First-principles data

| formula | space group | case | theory | remark | result |
|---|---|---|---|---|---|
| Y2Ir4CuP3 | P-4m2 | neutral Y vacancy, 40-atom cell | HSE | - | D(E) averaged from about 0.4 eV below to about 0.4 eV above E_F 0.226 states/eV per atom |
| Hf2TiMoSi2 | P21/m, monoclinic | - | r²SCAN | - | D(E) averaged from about 0.4 eV below to about 0.4 eV above E_F 0.595 states/eV per atom |
| Ga3P2As | P63mc, hexagonal | Ga-site Hg (next to 1 As and 3 P), site fraction 1/24 | DFT-LDA | doubtful: it includes the strain energy of another functional's geometry | ΔE_sub 1.57 eV |
| In4NP2As | Cm | (010) surface, 8.0 Å film | HSE | doubtful: it includes the strain energy of another functional's geometry | γ_surf 0.52 J m⁻² |
| (001)-oriented Y2GaTe surface | Cmcm, orthorhombic | 4.1 Å thick layer | HISS | doubtful: it includes the strain energy of another functional's geometry | γ_surf 1.01 J m⁻² |
| (11-20)-oriented LiTl2GaF6 surface | P-3m1, trigonal | 8.8 Å thick layer | HSE | - | average nearest-neighbor distance 2.038 Å; film thickness measured between the outermost atomic centers 8.595 Å; minimum nearest-neighbour distance 1.848 Å |
| GaNbO4 | I-4 | Zr substituting for Nb, 1 in 4 | r²SCAN | - | lattice parameter a 5.983 Å; c-axis lattice parameter 8.595 Å; mean distance between the dopant and its 4 nearest neighbours 1.950 Å; per-atom volume change ΔV/V_0 2.235 % |
| GaAlGe | F-43m | (110) surface, 6.6 Å film | HSE | doubtful | work function φ 4.27 eV |